Simulation summary

[PBEsol] Cu2La(11-20) in No. 191, 6.4 Å thick film: surface energy = 1.3 J/m²
[MACE-MPA-0 (machine-learned potential)] CaCd4Sb4Sr in No. 12: transverse wave speed cT in a polycrystalline solid = 1.516 km/s, elastic-constant Debye temperature TD = 162.2 K
[r2SCAN] Hf2O8SnZr in No. 121: electron band mass = 0.93 m₀
[PBEsol] AlB2-type CaGa2 in P6/mmm, (11-20) surface, 8.6 Å film: computed E_gap = 0.0 eV
[WC] FeSb4Ti(100) in No. 97, 13.3 Å thick film: net magnetization = 0.4 μB per atom
[TPSS] rock-salt titanium mononitride: electronic density of states near the Fermi level (within about 0.4 eV) = 0.410 states/eV per atom
[WC] L12 Fe3Pt(111) in No. 221, 8.5 Å thick film (remark: doubtful: it includes the strain energy of another functional's geometry): surface energy = 2.2 J/m²
[PBE] elemental silver, film with its surfaces parallel to the (001) planes, ~12 Å thick, outermost Ag replaced by Cu: computed E_gap = 0.0 eV